Simulation summary

[HSEsol] Cd2HgSeTe2 in No. 156, (11-20)-oriented surface, slab thickness = 4.5 Å: computed smallest valence-to-conduction band gap at the same k-point = 2.443 eV
[hybrid DFT (HSE06)] Ag4GeCS6 in No. 8: computed smallest valence-to-conduction band gap at the same k-point = 1.437 eV
[HSE06@PBE] sinoite (disilicon dinitride oxide): computed smallest valence-to-conduction band gap at the same k-point = 6.397 eV
[PBE+D3(BJ)] InGaSe2 in R3m, sheet, 3 layers: computed smallest valence-to-conduction band gap at the same k-point = 0.803 eV